Calculated properties

| crystal | case | method | remark | Bader charge on C in the ground state [e] | Bader charge of C with the core hole (hole charge included) [e] | gain in QTAIM electron population of the adsorbate due to the core hole (exaggerates the charge transfer) |
|---|---|---|---|---|---|---|
| CH3-terminated amorphous SiO2 (4.1 Si-CH3 nm⁻²) | C atom (in C5H8O2; bonded to O and 3 C; C-O 1.42 Å, C-C 1.49 to 1.52 Å) of reacted acetylacetone (enol) (turned into C6H11O2 (with CH3 from the slab, on Si)), coverage = 0.69/nm2 | r²SCAN on r²SCAN+rVV10 geometries | one small patch, and a learned potential made the glass; other products may be lower | 0.45 | -0.54 | 0.26 |